1. amorphous InGaZnO4 cooled from the melt at 3 K/ps, O atom (bonded to 1 In, 1 Ga and 1 Zn; to 2 In, 1 Ga and 1 Zn without the defect; 3.75 Å from the defect) at an O vacancy holding one H (charge -1; as H on metal; the missing O was bonded to 2 In, 1 Ga and 1 Zn; nearest metals Zn at 1.7 Å, Ga at 1.7 Å, In at 2.0 Å, In at 2.3 Å and Zn at 3.2 Å): r2SCAN meta-GGA (remark: such values missed their lab check; a learned potential made the glass; it may ionize in a larger cell; metals trap two of the electrons, and in HSE06 such forms are almost never as stable as charge +1) ¹⁷O quadrupolar coupling constant C_Q 4.22 MHz, EFG tensor asymmetry 0.46